Computed values

DFT-PBEsol gives AuCu₂AsTe₄ (I-42m) a density of states within about 0.2 eV of the Fermi level of 0.355 states/eV per atom, a shear modulus (Hill average) of 18.10 GPa, a Young's modulus (Hill average) of 49.34 GPa, an elastic constant C11 of 76.54 GPa, an elastic constant C12 of 55.05 GPa and an elastic constant C13 of 51.19 GPa. DFT-r2SCAN predicts that YZr2N3 (I4/mmm) (+1% biaxial strain in the (001) plane) has a density of states within about 0.2 eV of the Fermi level of 0.269 states/eV per atom, an energy relative to the unstrained cell of 4.083 meV/atom and a mean in-plane stress, positive in tension of 4.942 GPa. LDA (VWN) predicts that TiPt₂ (I4/mmm) has a density of states within about 0.2 eV of the Fermi level of 0.759 states/eV per atom and a mean Fermi velocity of 2.901 10⁵ m/s. HISS predicts that A15 V3Ir (Pm-3n) has a density of states within about 0.2 eV of the Fermi level of 0.271 states/eV per atom. DFT-r2SCAN predicts that Zr2TaNbGe2 (Immm) has a density of states within about 0.2 eV of the Fermi level of 0.448 states/eV per atom. r²SCAN+D3(BJ) predicts that ordered NbTe₀.₅Se₁.₅ (P3m1) has a density of states within about 0.2 eV of the Fermi level of 0.924 states/eV per atom. BLYP predicts that Nb₄N₅ (I4/m) (+0.75% uniaxial strain parallel to [100]) has a density of states within about 0.2 eV of the Fermi level of 0.232 states/eV per atom. DFT-HSE06 gives LaZrN₂ (R-3m) (with the lattice vectors of YZrN₂) a density of states within about 0.2 eV of the Fermi level of 0.194 states/eV per atom and a mean Fermi velocity of 9.498 10⁵ m/s. DFT-HSE06 gives DyRh₂PtB (P4/mmm) a density of states within about 0.2 eV of the Fermi level of 0.040 states/eV per atom, a spin polarisation near the Fermi level of -4.36 % and a largest spin moment on one atom of 5.029 μB. DFT (LDA) predicts that Sc5SbBi4 (Immm) has a density of states within about 0.2 eV of the Fermi level of 0.193 states/eV per atom. DFT-HSE06 predicts that Pb3Ge5 (R3m) (on the lattice of Sn3Ge5) has a density of states within about 0.2 eV of the Fermi level of 0.160 states/eV per atom. HSE12s gives ScZrV₂As₂ (I4mm) a density of states within about 0.2 eV of the Fermi level of 0.329 states/eV per atom. vdW-DF3-opt1 gives Mg₂AuIn (Cmmm) a density of states within about 0.2 eV of the Fermi level of 0.285 states/eV per atom and a mean Fermi velocity of 10.65 10⁵ m/s. DFT-r2SCAN gives YCuIn (P6₃/mmc) a density of states within about 0.2 eV of the Fermi level of 0.523 states/eV per atom, a shear modulus (Hill average) of 44.03 GPa, a Young's modulus (Hill average) of 111.0 GPa, an elastic constant C11 of 155.0 GPa, an elastic constant C12 of 64.59 GPa and an elastic constant C13 of 47.42 GPa. r²SCAN+SOC gives BaPdCuGa (R3m) (biaxial ε_∥ = +1.5%, (0001) plane) a density of states within about 0.2 eV of the Fermi level of 0.570 states/eV per atom, a mean Fermi velocity of 5.280 10⁵ m/s, an energy relative to the unstrained cell of 4.906 meV/atom and a mean in-plane stress, positive in tension of 2.310 GPa. DFT-PBEsol gives CaAgAs (I4/mmm) a density of states within about 0.2 eV of the Fermi level of 0.457 states/eV per atom.